Computed values

Q: What does PBE+D3(BJ) give for monoclinic W₃SnS₆Se₂ (space group Pm)?
A: The volume is 19.4 Å³/atom.

Task: estimate the PBEsol result for GeC5 (space group P3m1) (+1.2% biaxial strain in the (0001) plane).
Answer: mean electron mass 0.44 m_e

Q: What does PBE give for rhombohedral MgSnN₂ (magnesium tin nitride) (space group R3m) (under uniaxial strain of +1% in the [0001] direction) (remark: without LO-TO splitting)?
A: The top optical phonon is 642 cm-1.

Task: estimate the MACE-MPA-0 (machine-learned potential) result for LuScO3 (space group P3m1).
Answer: lowest optical phonon at the zone centre (negative if imaginary) 139.9 cm⁻¹